- vitreous Si4O5N2, reaction Si-N + HF → Si-F + H-N of one molecule with one Si-N bond, one representative 1.73 Å bond, attacked Si coordinated by 2 O and 2 N, leaving N by 3 Si at 107° and 129° to that bond: PBE0-D3(BJ) on r2SCAN+rVV10 geometries (remark: a learned potential made the glass; the attacked bond doesn't fully break) theoretical band gap E_g at Γ for the transition structure 6.75 eV, theoretical E_g(Γ) of the product cell 6.72 eV